Q: What does MACE-MPA-0+D3(BJ) (machine-learned potential) give for the magnesium vanadium iodide Mg₂VI₆ (space group C2/m)?
A: The bulk modulus B is 14 GPa.

Task: estimate the DFT-PBEsol result for Hf₄PdCu intermetallic (space group P4/mmm).
Answer: bulk modulus B 138 GPa

Task: estimate the PET-MAD-S 1.6 (machine-learned potential) result for Mg₄Ag₅AuInHg (space group P2/m).
Answer: bulk modulus B 70 GPa

Task: estimate the PET-OMat-S (machine-learned potential) result for Nb2MoZn (space group P4/mmm).
Answer: bulk modulus B 163 GPa

Q: What does DFT-PBEsol give for the potassium iodide KI (space group Fm3̄m)?
A: The bulk modulus B is 13 GPa.
Experimentally, KI (Fm-3m) has a bulk modulus of 11.7 GPa (rocksalt, 293 K).

Task: estimate the DFT-PBEsol result for the rhodium gallium antimonide RhGaSb (space group F4̄3m).
Answer: bulk modulus B 126 GPa

Task: estimate the DFT-PBEsol result for PdPtSn₄ intermetallic (space group P4/mmm).
Answer: bulk modulus B 100 GPa

Q: What does DFT-PBEsol give for Ca₃Y₃AsP₂S₃ (space group Cm)?
A: The bulk modulus B is 69 GPa.

Task: estimate the DFT-r2SCAN result for the cesium copper silver arsenide Cs₄CuAgAs₂ (space group C2/m).
Answer: bulk modulus B 18 GPa

Task: estimate the PET-OMAD-S (machine-learned potential) result for TaV2Si6 (space group C222).
Answer: bulk modulus B 177 GPa

Q: What does DFT-PBEsol give for BaPtGaSn₂ intermetallic (space group I4mm)?
A: The bulk modulus B is 70 GPa.

Q: What does PET-OMat-S (machine-learned potential) give for the cobalt nickel tungsten phosphide CoNiW₂P₄ (space group P3̄m1)?
A: The bulk modulus B is 190 GPa.

Q: What does SevenNet-l3i5 (machine-learned potential) give for the scandium aluminum indium silicide Sc₄AlInSi₄ (space group P4/m)?
A: The bulk modulus B is 89 GPa.

Q: What does MACE-MPA-0+D3(BJ) (machine-learned potential) give for ordered Zr₀.₅Ti₀.₅I₂ (space group Cm)?
A: The bulk modulus B is 22 GPa.

Q: What does DFT-r2SCAN give for Nb₂MoCo intermetallic (space group Fm3̄m)?
A: The bulk modulus B is 200 GPa.

Task: estimate the SevenNet-l3i5 (machine-learned potential) result for Y3Sc2InN6 (space group Pmm2).
Answer: bulk modulus B 166 GPa

Task: estimate the PET-OMat-S (machine-learned potential) result for Ti₃Rh₃Pt₃Cu₂Pd (space group P1̄).
Answer: bulk modulus B 207 GPa

Task: estimate the DFT-PBEsol result for W₄Cr₅ intermetallic (space group I4/mmm).
Answer: bulk modulus B 292 GPa

Task: estimate the DFT-PBEsol result for Mg2Pd2In3 (space group C2/m).
Answer: bulk modulus B 79 GPa

Q: What does DFT-PBEsol give for SrAgCu (space group I-4m2)?
A: The bulk modulus B is 51 GPa.

Q: What does CHGNet 0.3.0 (machine-learned potential) give for B4 ZnO?
A: The bulk modulus B is 122 GPa.
Experimentally, ZnO (P63mc) has a bulk modulus of 142.6 GPa (wurtzite).

Task: estimate the DFT-PBEsol result for the lanthanum platinum nitride La₂PtN₂ (space group Fmmm).
Answer: bulk modulus B 131 GPa

Q: What does PET-OMat-S (machine-learned potential) give for Ag₅Cu₄ intermetallic (space group P31m)?
A: The bulk modulus B is 104 GPa.

Q: What does DFT-PBEsol give for the indium aluminum gallium selenide In₂AlGaSe₄ (space group Pm)?
A: The bulk modulus B is 34 GPa.

Task: estimate the PET-OMAD-S (machine-learned potential) result for the zirconium niobium carbide ZrNb₂C₂ (space group Immm).
Answer: bulk modulus B 198 GPa

Q: What does PET-MAD-S 1.6 (machine-learned potential) give for the calcium magnesium selenide CaMg₅Se₆ (space group C2/m)?
A: The bulk modulus B is 63 GPa.

Q: What does DFT-HSE06 give for the calcium magnesium carbide CaMg₃C₆ (space group Pm)?
A: The bulk modulus B is 85 GPa.

Q: What does DFT-r2SCAN give for Y₂Cu₃Ga₂ intermetallic (space group C2/m)?
A: The bulk modulus B is 91 GPa.

Q: What does PET-OMat-S (machine-learned potential) give for Ga3BN2P2 (space group P3m1)?
A: The bulk modulus B is 119 GPa.

Task: estimate the SevenNet-0 (machine-learned potential) result for Cd₂Sn₂PAs₃ (space group C2).
Answer: bulk modulus B 47 GPa

Q: What does PET-MAD-S 1.6 (machine-learned potential) give for the potassium sodium mercury bromide KNaHg₂Br₆ (space group R3̄)?
A: The bulk modulus B is 11 GPa.

Task: estimate the DFT-PBEsol result for Mg₂Y₃In intermetallic (space group P4/mmm).
Answer: bulk modulus B 51 GPa